## ScRu₂In in No. 225
r2SCAN results
E_form: -0.3 eV atom⁻¹

## AgSb₂TeSe₃ in No. 166
r²SCAN+rVV10 results
E_form: -0.1 eV atom⁻¹

## NbCo₂Zn in No. 225
r2SCAN results
E_form: -0.2 eV atom⁻¹

## CaWON2 in P1
r2SCAN results
E_form: -1.5 eV atom⁻¹

## RaAtF in No. 129
r²SCAN+rVV10 results
E_form: -3.0 eV atom⁻¹

## ScPd₂In₃ in No. 26
r2SCAN results
E_form: -0.6 eV atom⁻¹

## Zn2SnSe4 in I-42m
r²SCAN+rVV10 results
E_form: -0.6 eV atom⁻¹

## CoTcO₄Br in No. 2
r²SCAN+U+rVV10 results
E_form: -1.3 eV atom⁻¹

## WPt6Cu in P4/mmm
r2SCAN results
E_form: -0.3 eV atom⁻¹

## TiO in No. 25
r²SCAN+U results
E_form: -2.5 eV atom⁻¹
experiment: TiO (phase not stated): formation enthalpy = -542.9 kJ/mol (298 K)

## TiVCAs in No. 187
r2SCAN results
E_form: -0.8 eV atom⁻¹

## BaCd₂O₃ in No. 59
r2SCAN results
E_form: -1.8 eV atom⁻¹

## C₁₂H₁₆O₃ in No. 2
r²SCAN+rVV10 results
E_form: -0.3 eV atom⁻¹

## La₄GeS₂ in No. 63
r²SCAN+rVV10 results
E_form: -1.7 eV atom⁻¹

## Ca2HgAsP in Cmc21
r2SCAN results
E_form: -1.0 eV atom⁻¹

## Zr5Mn in Cmmm
r2SCAN results
E_form: 0.1 eV atom⁻¹

## CsTl₂OsCl₈ in No. 10
r²SCAN+rVV10 results
E_form: -1.1 eV atom⁻¹

## C₃₂H₂₈MnO₁₀ in No. 2
r²SCAN+rVV10 results
E_form: -0.3 eV atom⁻¹

## LaZnB₅O₁₀ in No. 14
r2SCAN results
E_form: -2.7 eV atom⁻¹

## CaLa₆Sc in No. 123
r2SCAN results
E_form: 0.0 eV atom⁻¹

## Tl(NO₃)₃·3H₂O in No. 148
r²SCAN+rVV10 results
E_form: -0.7 eV atom⁻¹

## HfTiFe2Ir2Al2 in P-4m2
r2SCAN results
E_form: -0.7 eV atom⁻¹

## NiCu4Zn3 in Immm
r2SCAN results
E_form: -0.1 eV atom⁻¹

## Ag₃Cu₄F₁₂ in No. 139
r2SCAN results
E_form: -1.6 eV atom⁻¹

## SrGeF6 in Fm-3m
r2SCAN results
E_form: -3.3 eV atom⁻¹

## C20H6F12O12S4 in P-1
r²SCAN+rVV10 results
E_form: -0.8 eV atom⁻¹

## BaNb5O13 in Pbcm
r2SCAN results
E_form: -3.0 eV atom⁻¹

## AuCr(SO4)2 in C2/m
r²SCAN+U results
E_form: -1.5 eV atom⁻¹

## KNaPa₂S₅ in No. 140
r2SCAN results
E_form: -1.8 eV atom⁻¹

## Sc₅Mg₄Rh in No. 123
r2SCAN results
E_form: -0.2 eV atom⁻¹

## RbLiB2Cl8 in R-3
r2SCAN results
E_form: -1.5 eV atom⁻¹

## Ba₃LaBi₂O₉ in No. 164
r2SCAN results
E_form: -2.3 eV atom⁻¹